| Compound | Case | Functional | Remark | Result |
|---|---|---|---|---|
| Zr(NMe2)4 adsorbed on Si(100)-(2×1), with one OH and one H on each dimer, and every OH on the same side of the row | 0.85 intact molecules per nm² | r²SCAN+rVV10 | at best metastable, as a reacted form is lower in r2SCAN+rVV10 | net QTAIM charge of the adsorbate 0.12 e; ΔE_vac on adsorption -0.15 eV |
| atomic H adsorbed on bare Ge(111), with adatoms and rest atoms (2×2) | θ = 0.60 nm⁻² | r²SCAN+rVV10 | the gap nearly closes, so it's sensitive to the cell and method | net QTAIM charge of the adsorbate -0.31 e; ΔE_vac on adsorption -0.06 eV; unsigned net spin moment of the adsorbate by Hirshfeld population analysis 0.00 μ_B |
| SiMe3(NMe2) adsorbed on dried amorphous SiO2, with strained, exposed Si and 1.4 free OH per nm² | 0.69 intact molecules per nm² | r²SCAN+rVV10 | one small patch, and a learned potential made the glass; the surface is metastable, as it has a lower form | net QTAIM charge of the adsorbate 0.08 e; ΔE_vac on adsorption -1.18 eV |
| HCl adsorbate on a (111) diamond face whose top carbon atoms each carry one hydrogen atom | 1.14 intact molecules per nm² | r²SCAN+rVV10 | - | net QTAIM charge of the adsorbate -0.02 e; ΔE_vac on adsorption 0.45 eV |
| Ti(cyclo[CCHCHCHCH])(CH3)2Cp adsorbed on N/Ti-terminated TiN(100) | - | rev-vdW-DF2 | - | net atoms-in-molecules (AIM) charge of the adsorbate -1.03 e; adsorption-induced work function shift Δφ for a surface area of 1.34 nm² per adsorbate 0.47 eV; highest-frequency harmonic mode of the adsorbate 3172 cm-1 |
| cyclo[CH2CH2CHCHCH]* on Si-terminated TiSi(210) (b < c < a setting) | - | rev-vdW-DF2 | - | net atoms-in-molecules (AIM) charge of the adsorbate -0.60 e; adsorption-induced work function shift Δφ for a surface area of 0.97 nm² per adsorbate -0.65 eV; highest-frequency harmonic mode of the adsorbate 3111 cm-1 |
| surface-bound CH3CCHCCH2 on PtSi (011) in the b < a < c axis setting, Si-terminated | - | rev-vdW-DF2 | - | net atoms-in-molecules (AIM) charge of the adsorbate -1.27 e; adsorption-induced work function shift Δφ for a surface area of 1.58 nm² per adsorbate -0.41 eV; highest-frequency harmonic mode of the adsorbate 3104 cm-1 |
| CO(ads) on O-precovered Ir(211) with an O areal density of 3.7 × 10^14 cm⁻² | supercell area of 1.09 nm² | rev-vdW-DF2 | - | net atoms-in-molecules (AIM) charge of the adsorbate -0.07 e; adsorption-induced work function change 0.02 eV; highest-frequency harmonic mode of the adsorbate 2024 cm-1 |
| AlEt3 adsorbed on bare C54-TiSi2(001) | 0.64 intact molecules per nm² | r²SCAN+rVV10 | the thin slab distorts; the surface is metastable, as it has a lower form | net QTAIM charge of the adsorbate -0.12 e; work function change upon adsorption -0.19 eV |
| atomic O adsorbed on fluorinated rutile TiO2(110), with 5.2 terminal F and 5.2 bridging F per nm² | coverage 0.87 per nm² | r²SCAN+rVV10 | the surface is metastable, as it has a lower form | net QTAIM charge of the adsorbate -0.50 e; ΔE_vac on adsorption -0.01 eV; unsigned net spin moment of the adsorbate by Hirshfeld population analysis 0.00 μ_B |
| CH/Ru(0001) adsorption system | - | rev-vdW-DF2 | - | net atoms-in-molecules (AIM) charge of the adsorbate -0.51 e; adsorption-induced work function shift Δφ for a surface area of 1.02 nm² per adsorbate -0.15 eV; highest-frequency harmonic mode of the adsorbate 2952 cm-1 |
| CH3CHI adsorbed on a (110) molybdenum surface already carrying 2.3 acetylacetonate groups per square nanometer | 1.75 nm² cell, acac: acetylacetonate | rev-vdW-DF2 | an adsorbed state may be short-lived | net atoms-in-molecules (AIM) charge of the adsorbate -0.41 e; adsorption-induced work function change -0.14 eV; highest-frequency harmonic mode of the adsorbate 3051 cm-1 |